Calculated properties

At the rev-vdW-DF2//r2SCAN+rVV10 level, the reaction N-[C3H7Cl2Si]* + MoO2Cl2 → N-MoOCl2(O[C3H7Cl2Si])* at a full inhibitor layer of trichloro(propyl)silane (bound by Si(nPr)Cl3 + H* → SiC3H7Cl2* + HCl; 2.6 per nm²) on amorphous Si3N4 with 4.3 NH2 and 4.3 NH per nm² (1.16 nm² cell) (remark: not checked against measurements; its edge-sharing tetrahedra may be unusually reactive; one patch of a glass that a learned potential made; the slab has a lower form; the top may be a constrained point on the way into the layer) shows a transition-state energy (relative to the separated reactants) of 1.80 eV and an activation barrier (from the adsorbed state) of 2.25 eV. According to optB88-vdW//r2SCAN+rVV10, the reaction Hf(NMe2)4 → C8H23HfN4* + H* (by C-H scission; Hf(NMe2)4 = tetrakis(dimethylamido)hafnium) at a full inhibitor layer of N,N-dimethylaniline (bound by PhNMe2 → C8H10N* + ½ H2; 1.9 per nm²), less one molecule per cell, on clean Ru(0001) (1.57 nm² periodic slab model) (remark: not checked against measurements) has a transition-state energy (relative to the separated reactants) of -1.53 eV, an activation barrier (from the adsorbed state) of 0.47 eV, a shift of the transition-state energy by the inhibitor (inhibited less uninhibited surface, each at its best site) of 1.20 eV and a reaction energy (from the separated reactants to the adsorbed products) of -2.13 eV. At the HSE06-D3(BJ)//r2SCAN+rVV10 level, the reaction O-[C5H13O2Si]* + Hf(OtBu)4 → O-Hf(OtBu)3* + [C5H13O2Si]OtBu (Hf(OtBu)4 = tetrakis(tert-butoxo)hafnium) at a full inhibitor layer of trimethoxy(propyl)silane (bound by Si(nPr)(OMe)3 + H* → SiC5H13O2* + CH4O; 2.8 per nm²), less one molecule per cell, on amorphous SiO₂ surface with an OH density of 4.1 nm⁻² (1.45 nm² periodic slab model) (remark: not checked against measurements; an unconfirmed saddle; one patch of a glass that a learned potential made; the slab has a lower form) shows a transition-state energy (relative to the separated reactants) of 1.64 eV. At the r2SCAN+rVV10 level, the reaction MoO2Cl2 → MoO2Cl2* (between the inhibitors) at a full inhibitor layer of pyridine (bound by pyridine → C5H4N* + ½ H2; 4.7 per nm²), less one molecule per cell, on clean W(110) (1.48 nm² periodic slab model) (remark: not checked against measurements; the inhibitors move aside, over an unknown barrier; the top may be a constrained point on the way into the layer) shows a transition-state energy (relative to the separated reactants) of -1.44 eV and an activation barrier (from the adsorbed state) of 1.38 eV. At the rev-vdW-DF2//r2SCAN+rVV10 level, the reaction [C5H7O2]* + Mo(C6H6)2 → [C5H7O2]Mo(C6H6)* + C6H6 at a full inhibitor layer of acetylacetone (enol) (bound by Hacac + OH* → C5H7O2* + H2O; 3.6 per nm²), less one molecule per cell, on amorphous Al₂O₃ surface with an OH density of 7.2 nm⁻² (1.11 nm² periodic slab model) (remark: not checked against measurements; a lower path may exist; a structure isn't fully relaxed; an unconfirmed saddle; one patch of a glass that a learned potential made; the slab has a lower form) shows a transition-state energy (relative to the separated reactants) of 1.86 eV. According to r2SCAN+rVV10, the reaction [C5H7O2]* + Mo(MeCp)(CO)2(NO) → [C5H7O2]Mo(MeCp)(CO)(NO)* + CO (Mo(MeCp)(CO)2(NO) = dicarbonyl(methylcyclopentadienyl)(nitrosyl)molybdenum) at a full inhibitor layer of acetylacetone (enol) (bound by Hacac → C5H7O2* + ½ H2; 3.4 per nm²) on bare (100) face of TiN (1.78 nm² periodic slab model) (remark: not checked against measurements; from a constrained structure, not a true saddle) has a transition-state energy (relative to the separated reactants) of 3.25 eV. According to r2SCAN on r2SCAN+rVV10 geometries, the reaction Hf-O + H2 → Hf-H + H-O of one molecule with one Hf-O bond in a-HfO₂ (one typical site: 2.17 Å bond, attacked Hf with 7 O neighbors, leaving O with 4 Hf neighbors, angles to the bond 101°, 106° and 130°) (remark: barely checked against measurements; a learned potential made the glass; probably about 0.2 eV too low, to judge by coupled cluster on molecules; the search is unsure in glasses with a metal; the attacked bond doesn't fully break) has a transition-state energy (relative to the free gas and the empty glass) of 2.32 eV and an activation barrier (from the molecule's lowest state beside the bond) of 1.81 eV. According to rev-vdW-DF2//r2SCAN+rVV10, the reaction Hf(NMe2)4 → Hf(NMe2)3* + NMe2* (Hf(NMe2)4 = tetrakis(dimethylamido)hafnium) at a full inhibitor layer of 3-hexyne (bound by hexyne → C6H9* + ½ H2; 2.7 per nm²), less one molecule per cell, on bare Cu(111) (1.48 nm² cell) (remark: not checked against measurements; an unconfirmed saddle; the inhibitors move aside, over an unknown barrier) has a transition-state energy (relative to the separated reactants) of 1.08 eV and an activation barrier (from the adsorbed state) of 1.84 eV. At the optB88-vdW//r2SCAN+rVV10 level, the reaction [C4H9S]* + Ru(tmm)(CO)3 → [C4H9S]Ru(tmm)(CO)2* + CO (Ru(tmm)(CO)3 = tricarbonyl(trimethylenemethane)ruthenium) at a full inhibitor layer of butanethiol (bound by BuSH → C4H9S* + ½ H2; 5.9 per nm²) on bare Mo(110) (1.54 nm² cell) (remark: not checked against measurements; from a constrained structure, not a true saddle; other bonds change too) shows a transition-state energy (relative to the separated reactants) of 3.57 eV and an activation barrier (from the adsorbed state) of 4.04 eV.